DFT results

Within r2SCAN meta-GGA, a neutral In monovacancy (site 2 of 2) in rhombohedral Al5In2P4As3 in R3m (calculated in a cell of 42 atoms) (remark: doubtful) is found to have a total magnetization of the cell of 0.991 Bohr magnetons.

Within MGGAC, a neutral Br monovacancy (site 4 of 4) in ferroelectric α-ZnK2Br4 (calculated in a cell of 28 atoms) is found to have a total magnetization of the cell of 0.999 Bohr magnetons and a largest single-site spin moment (m_max) of 0.261 Bohr magnetons.

A neutral Li vacancy (site 2 of 2) in Li5CrCl8 in Cmmm (28-atom cell) was studied in DFT-LDA, where its total magnetization of the cell equals 5 Bohr magnetons and its largest single-site spin moment (m_max) equals 2.502 Bohr magnetons.

Within DFT (PBEsol), W substituting for Si in HfSiO4 in I41/amd (1 in 8) is found to have a total magnetization of the cell of 2 Bohr magnetons.

Within r2SCAN meta-GGA, a neutral Hf monovacancy (site 1 of 2) in orthorhombic NbHf2TiO8 in Cmm2 (calculated in a cell of 24 atoms) (remark: doubtful) is found to have a total magnetization of the cell of 1.994 Bohr magnetons and a largest single-site spin moment (m_max) of 0.757 Bohr magnetons.

Ti substituting for In (site 2 of 3) in In3Ga5P7Sb in Pm (1 in 6) was studied in DFT (PBEsol) (remark: doubtful: the moment doesn't fit the electron count, so bands are partly filled on this k-mesh), where its total magnetization of the cell equals 0.776 Bohr magnetons and its largest single-site spin moment (m_max) equals 0.514 Bohr magnetons.

Within DFT (PBEsol), a Lu-on-Pb substitution in beta-PbO2 (25% Lu-doped) (remark: doubtful: the moment doesn't fit the electron count, so bands are partly filled on this k-mesh) is found to have a total magnetization of the cell of 0.875 Bohr magnetons and a largest single-site spin moment (m_max) of 0.166 Bohr magnetons.

Within DFT-LDA, a neutral Mn antisite on the Sb site in inverse Heusler CoMn2Sb (calculated in a cell of 32 atoms) (remark: doubtful) is found to have a total magnetization of the cell of 33.99 Bohr magnetons.

A Pt-on-Pb substitution in altaite (PbTe) (substitution level 1/16) was studied in SCAN+rVV10 (remark: doubtful: the moment doesn't fit the electron count, so bands are partly filled on this k-mesh), where its total magnetization of the cell equals 0.500 Bohr magnetons and its largest single-site spin moment (m_max) equals 0.121 Bohr magnetons.

An I-on-S substitution in orthorhombic CuKS in Pnma (substitution level 1/8) was studied in r²SCAN+D3(BJ)-ATM, where its total magnetization of the cell equals 1 Bohr magnetons and its largest single-site spin moment (m_max) equals 0.086 Bohr magnetons.

Within LAK, a neutral Sb antisite on the Te site (6-fold site) in a sheet of Bi2Sb2Se3Te3 (calculated in a cell of 20 atoms) is found to have a total magnetization of the cell of 1 Bohr magnetons and a largest single-site spin moment (m_max) of 0.160 Bohr magnetons.

A Mo-on-Hg substitution in wurtz-stannite HgCu2SiS4 (substitution level 1/4) was studied in DFT (PBEsol), where its total magnetization of the cell equals 1.926 Bohr magnetons and its largest single-site spin moment (m_max) equals 1.076 Bohr magnetons.

A W-on-La substitution in delafossite CuLaO2 (substitution level 1/8) was studied in DFT (PBEsol) (remark: doubtful: the moment doesn't fit the electron count, so bands are partly filled on this k-mesh), where its total magnetization of the cell equals 2.874 Bohr magnetons and its largest single-site spin moment (m_max) equals 1.440 Bohr magnetons.

Within mBEEF, a neutral Al vacancy (site 1 of 2) in ZnAl2SnO6 in R3 (40-atom cell) is found to have a total magnetization of the cell of 3 Bohr magnetons and a largest single-site spin moment (m_max) of 0.492 Bohr magnetons.

Within AM05, a Mn-on-Co substitution (site 1 of 2) in triclinic CoLiSO4F in P-1 (substitution level 1/4) is found to have a total magnetization of the cell of 13.97 Bohr magnetons and a largest single-site spin moment (m_max) of 4.534 Bohr magnetons.

Within DFT (PBEsol), Co substituting for Ge in α-cristobalite GeO2 in P41212 (1 in 8) is found to have a total magnetization of the cell of 5 Bohr magnetons and a largest single-site spin moment (m_max) of 2.977 Bohr magnetons.

Within vdW-DF2, a Fe-on-Zn substitution in rocksalt ZnO (substitution level 1/16) (remark: doubtful: the moment doesn't fit the electron count, so bands are partly filled on this k-mesh) is found to have a total magnetization of the cell of 4.143 Bohr magnetons and a largest single-site spin moment (m_max) of 3.588 Bohr magnetons.

An In-on-Hg substitution in rhombohedral HgGeF6 in R-3 (substitution level 1/4) was studied in optB88-vdW (remark: doubtful), where its total magnetization of the cell equals 0.001 Bohr magnetons and its largest single-site spin moment (m_max) equals 0.000 Bohr magnetons.

Within DFT-LDA, a neutral As monovacancy in monoclinic AlB3P3As in Pm (calculated in a cell of 32 atoms) (remark: doubtful: the moment doesn't fit the electron count, so bands are partly filled on this k-mesh) is found to have a total magnetization of the cell of 0.848 Bohr magnetons and a largest single-site spin moment (m_max) of 0.088 Bohr magnetons.

A neutral Li monovacancy (11-fold site) in hexagonal Li3Sb (+2.4% biaxial strain in the (0001) plane, 24-atom supercell) was studied in WC (remark: doubtful), where its total magnetization of the cell equals 0.006 Bohr magnetons and its largest single-site spin moment (m_max) equals 0.000 Bohr magnetons.

A Pd-on-Mg substitution in periclase (MgO) (substitution level 1/27) was studied in r2SCAN meta-GGA, where its total magnetization of the cell equals 2 Bohr magnetons and its largest single-site spin moment (m_max) equals 1.307 Bohr magnetons.

A Hf-on-Ca substitution (10-fold site) in orthorhombic Ca3SiO in Imma (substitution level 1/18) was studied in DFT (PBEsol) (remark: doubtful), where its total magnetization of the cell equals 0.476 Bohr magnetons and its largest single-site spin moment (m_max) equals 0.101 Bohr magnetons.

Within optB88-vdW, an Ir-on-Si substitution in orthorhombic MgSiN2 in Pna2_1 (substitution level 1/8) is found to have a total magnetization of the cell of 1 Bohr magnetons and a largest single-site spin moment (m_max) of 0.496 Bohr magnetons.

Ge substituting for In in wolframite InTaO4 in P2/c (1 in 4) was studied in r2SCAN meta-GGA, where its total magnetization of the cell equals 1 Bohr magnetons and its largest single-site spin moment (m_max) equals 0.244 Bohr magnetons.

A neutral Bi vacancy in PbBiVO5 in P-1 (32-atom cell) was studied in DFT (PBEsol), where its total magnetization of the cell equals 1 Bohr magnetons and its largest single-site spin moment (m_max) equals 0.203 Bohr magnetons.

A Si-on-Sb substitution in cubic Pd3U3Sb4 in I-43d (substitution level 1/16) was studied in rVV10, where its total magnetization of the cell equals 23.01 Bohr magnetons and its largest single-site spin moment (m_max) equals 1.925 Bohr magnetons.

A Hg-on-B substitution in cubic CuBC4N4 in P-43m (substitution level 1/4) was studied in mBEEF, where its total magnetization of the cell equals 1 Bohr magnetons and its largest single-site spin moment (m_max) equals 0.214 Bohr magnetons.

Within DFT (PBEsol), a neutral O monovacancy (site 3 of 3) in triclinic AgV2O6 in P-1 (calculated in a cell of 36 atoms) (remark: doubtful: the moment doesn't fit the electron count, so bands are partly filled on this k-mesh) is found to have a total magnetization of the cell of 0.549 Bohr magnetons and a largest single-site spin moment (m_max) of 0.311 Bohr magnetons.

Within BEEF-vdW, a Ge-on-Al substitution in cubic VAlO4 in F-43m (substitution level 1/8) is found to have a total magnetization of the cell of 1 Bohr magnetons and a largest single-site spin moment (m_max) of 0.216 Bohr magnetons.

Within BEEF-vdW, Br substituting for Cl (2-fold site) in H8CdCuO4Cl4 in P-1 (1 in 12) is found to have a total magnetization of the cell of 3 Bohr magnetons and a largest single-site spin moment (m_max) of 0.573 Bohr magnetons.

A neutral Hg-on-Te antisite (site 4 of 6) in Cd3HgZn2Te6 in P3m1 (36-atom cell) was studied in r2SCAN meta-GGA (remark: doubtful), where its total magnetization of the cell equals 0.235 Bohr magnetons and its largest single-site spin moment (m_max) equals 0.025 Bohr magnetons.

A neutral Cs monovacancy in trigonal K2CsBr3 in P-3m1 (calculated in a cell of 24 atoms) was studied in DFT-LDA (remark: doubtful: the moment doesn't fit the electron count, so bands are partly filled on this k-mesh), where its total magnetization of the cell equals 0.827 Bohr magnetons and its largest single-site spin moment (m_max) equals 0.066 Bohr magnetons.